1. tetragonal BaC2 [I4/mmm]: GW (G0W0@PBE) theoretical bandgap 3.5 eV
2. Pt2Si4W3 [C2/m]: PBEsol density of states N(E) averaged over approximately EF ± 0.2 eV 0.478 states/eV per atom